DFT results

Calculations on Pd5 Se2 Sn1 (I4/mmm, No. 139) with DFT (r2SCAN) yield a calculated density of 8.97 g/cm^3, a decomposition energy (negative if stable) of 29 meV atom⁻¹, a cohesive energy of 4.02 eV atom⁻¹ and a D(E_F) of 0.40 per eV per atom.

Calculations on Cs2ZrSe3 (Cmcm) with DFT (r2SCAN) yield a calculated density of 4.32 g/cm^3, a decomposition energy (negative if stable) of -72 meV atom⁻¹ and a cohesive energy of 4.08 eV atom⁻¹.

With DFT (r2SCAN), we obtain for La2 O5 Pd2 (P4_2/m, No. 84) a calculated density of 7.48 g/cm^3, a decomposition energy (negative if stable) of -60 meV atom⁻¹ and a cohesive energy of 5.76 eV atom⁻¹. When La2 O5 Pd2 (P42/m) is measured, the density is 7.555 g/cm³ (powder, X-ray).

With r2SCAN+U, we obtain for Ba2 Gd1 Mo1 O6 (C2/m, No. 12) a calculated density of 6.83 g/cm^3 and a decomposition energy (negative if stable) of -18 meV atom⁻¹.

With DFT (r2SCAN), we obtain for Al2 Te2 Y5 (Cmce, No. 64) a calculated density of 5.07 g/cm^3, a decomposition energy (negative if stable) of -16 meV atom⁻¹, a cohesive energy of 4.55 eV atom⁻¹ and a D(E_F) of 0.50 per eV per atom.

With DFT (r2SCAN), we obtain for Y4AgIn3 (Im-3m) a calculated density of 6.44 g/cm^3, a decomposition energy (negative if stable) of 20 meV atom⁻¹, a cohesive energy of 3.87 eV atom⁻¹ and a D(E_F) of 0.77 per eV per atom.

Calculations on ordered AlSb0.75P0.25 (I-42m, No. 121) with r2SCAN+rVV10 yield a calculated density of 3.92 g/cm^3, a decomposition energy (negative if stable) of 31 meV atom⁻¹ and a cohesive energy of 3.69 eV atom⁻¹.

Calculations on Ge1 Pd1 Ti1 (P-62m, No. 189) with DFT (r2SCAN) yield a calculated density of 8.08 g/cm^3, a decomposition energy (negative if stable) of 30 meV atom⁻¹, a cohesive energy of 4.93 eV atom⁻¹ and a D(E_F) of 0.36 per eV per atom.

With r2SCAN+rVV10, we obtain for Al1 C2 Hf4 (P6_3/mmc, No. 194) a calculated density of 11.12 g/cm^3, a decomposition energy (negative if stable) of 61 meV atom⁻¹, a cohesive energy of 7.36 eV atom⁻¹ and a D(E_F) of 0.33 per eV per atom.

With DFT (r2SCAN), we obtain for Nb1 O7 Y3 (C222_1, No. 20) a calculated density of 5.35 g/cm^3, a decomposition energy (negative if stable) of 7 meV atom⁻¹ and a cohesive energy of 7.16 eV atom⁻¹.

Calculations on Co4 Fe1 Ni7 (P4/mmm, No. 123) with DFT (r2SCAN) yield a calculated density of 9.09 g/cm^3, a decomposition energy (negative if stable) of 15 meV atom⁻¹, a cohesive energy of 4.72 eV atom⁻¹ and a D(E_F) of 0.71 per eV per atom.

With DFT (r2SCAN), we obtain for Cu2ZnSiTe4 (I-4) a calculated density of 5.71 g/cm^3, a decomposition energy (negative if stable) of 9 meV atom⁻¹ and a cohesive energy of 3.11 eV atom⁻¹. In the lab, Cu2ZnSiTe4 (tetragonal) shows a density of 5.795 g/cm³ (from X-ray cell).

Calculations on As2 Sc1 Ti2 Zr1 (I4mm, No. 107) with DFT (r2SCAN) yield a calculated density of 5.94 g/cm^3, a decomposition energy (negative if stable) of -1 meV atom⁻¹, a cohesive energy of 5.25 eV atom⁻¹ and a D(E_F) of 0.38 per eV per atom.

Calculations on As1 Se2 (C2, No. 5) with DFT (r2SCAN) yield a calculated density of 4.45 g/cm^3, a decomposition energy (negative if stable) of 13 meV atom⁻¹ and a cohesive energy of 2.74 eV atom⁻¹.

Calculations on Sn2 Te5 (C2/m, No. 12) with DFT (r2SCAN) yield a calculated density of 6.46 g/cm^3, a decomposition energy (negative if stable) of 51 meV atom⁻¹, a cohesive energy of 2.66 eV atom⁻¹ and a D(E_F) of 0.23 per eV per atom.

With DFT (r2SCAN), we obtain for Ag1 Ga1 Ge1 O4 (R3c, No. 161) a calculated density of 3.76 g/cm^3, a decomposition energy (negative if stable) of 116 meV atom⁻¹ and a cohesive energy of 4.47 eV atom⁻¹.